Computed values

formula	space group	case	functional	remark	result
β-Si3N4(0001) with 6.0 NH2 and 6.0 NH per nm²	-	surface N atom (bonded to 2 H and Si, and to Zr of the adsorbate; donating an H bond to N; 0.1 Å above the adsorbate-free surface's top heavy atom; one of 3 alike) beside the adsorbed product of the step N-ZrCl3* + NH3 → N-ZrCl2(NH2)* + HCl (earlier: ZrCl4 binds at N-H and loses Cl as HCl), coverage 0.67 per nm²	r2SCAN ΔSCF on r2SCAN+rVV10 geometries	its lab check passed, but had no case like this; the product may have lower forms	nitrogen 1s ionisation energy referred to the adsorbate-free surface's vacuum level after calibration against a single measured line 402.17 eV; nitrogen 1s core-electron binding energy shift (ΔCEBE) from the same level in the substrate 1.75 eV; initial-state contribution to the substrate-referenced nitrogen 1s binding-energy shift 1.10 eV; final-state contribution to the N 1s core-level shift relative to the substrate peak 0.65 eV
gas-phase dissociative ionization e⁻ + n-C3F7OCF=CF2 → CF2CFOCF2CF2 + CF3⁺ + 2 e⁻	-	parent molecule: perfluoro(propyl vinyl ether)	B2GP-PLYP-D3(BJ)//ωB97X-D3(BJ)	this method's mean absolute error is over its lab check's limit	Eth (thermochemical, 0 K) 12.86 eV
non-crystalline MgSiO3	-	reaction Mg-O + HF → Mg-F + H-O of one molecule with one Mg-O bond, at one 2.02 Å bond picked for a low product, with the attacked Mg bonded to 5 O, and the leaving O to 1 Si and 2 Mg at angles of 91° and 137° to the bond	rev-vdW-DF2 on r2SCAN+rVV10 geometries	the same calculation in r2SCAN+rVV10 missed its lab check on reaction energies; a learned potential made the glass; other bonds change too; the search is unsure in glasses with a metal; counted from a lower form of the glass	ΔE_rxn (vs. free molecule + empty glass, negative = favourable) -1.63 eV
amorphous phase of In-Ga-Zn-O with 1:1:4 cation stoichiometry	-	O atom (bonded to 1 In, 1 Ga and 1 Zn; 2.81 Å from the defect) at an O vacancy holding one H (charge -1; as H on metal; the missing O was bonded to 2 Ga and 1 Zn; nearest metals Ga at 1.8 Å, Zn at 1.9 Å, Ga at 2.7 Å, Ga at 3.1 Å and Ga at 3.4 Å)	r2SCAN meta-GGA	not checked against measurements; a learned potential made the glass; it may ionize in a larger cell; metals trap two of the electrons, and in HSE06 such forms are almost never as stable as charge +1; without the cell's charged background, about 0.2 eV higher per unit of positive charge; with the core hole its sign may differ	O 1s binding energy shift without final-state effects, relative to the O average in the defect-free film -0.48 eV; defect-induced initial-state shift in the O 1s binding energy of the same atom -0.05 eV
ZnInGaO4	R3m, No. 160	substitutional Zr impurity at the Zn site (ZrZn), ordered cell, defect charge +2, defect density 1e20 cm⁻³, relaxation time approximation at 300 K, scattering by free carriers not included	PBEsol (partly with r2SCAN force constants) + T-matrix and Boltzmann transport	the same calculation in r2SCAN missed its lab check on dopants that give free carriers; the defect's scattering is probably a little low; the real, disordered material conducts heat much less well	phonon frequency at 50% thermal conductivity accumulation 1.5 THz; cutoff phonon mean free path for 50% accumulation of κ_lat 220 nm
reduced-density amorphous SiO2	-	one Xe atom, diffusion bottleneck of a single cell, in an Si10O10 ring, centered 2.04 Å from the closest atom of the guest-free glass, closest contact d(Xe–O) = 2.93 Å	r2SCAN+rVV10	the glass is a bond-switching model	hop length 9.3 Å; largest net host-atom displacement for the hop across the barrier 0.3 Å; activation energy for that single hop out of the shallower well (coarser computational settings) 0.67 eV; saddle-point energy of that single hop relative to its lower-energy endpoint (lower-precision settings) 1.86 eV
Ru(0001) surface with a 1/4 ML p(2×2) oxygen adlayer in hcp hollow sites	-	surface Ru atom (bonded to O and 9 Ru, and to Cl of the adsorbate; 1.1 Å below the adsorbate-free surface's top heavy atom; one of 4 alike) beside reacted Si(nPr)Cl3 (split into C3H7ClSi (on O and Ru) and 2 × Cl (on Ru)), adsorbed at an areal density of 0.99/nm²	r2SCAN ΔSCF on r2SCAN+rVV10 geometries	its lab check passed, but had no case like this; other products may be lower	Ru 3d5/2 BE (vs. EF, one-point calibration to experiment) 280.09 eV; ruthenium 3d5/2 core-electron binding energy shift (ΔCEBE) from the same level in the substrate 0.10 eV; initial-state contribution to the substrate-referenced ruthenium 3d5/2 binding-energy shift 0.18 eV; final-state contribution to the Ru 3d5/2 core-level shift relative to the substrate peak -0.08 eV
wurtzite GaN	-	H-vacancy pair (H_i–V_Ga), lowest-energy structure taken separately for each charge	r2SCAN meta-GGA	the spin is unsure; not checked against measurements	lowest principal value of the force dipole tensor at defect charge q = 0 (positive when it dilates the crystal) 1.7 eV; intermediate eigenvalue of the elastic dipole tensor in charge state 0 (positive for lattice expansion) 2.0 eV; largest principal value of the elastic dipole tensor in charge state 0 (positive for lattice expansion) 3.9 eV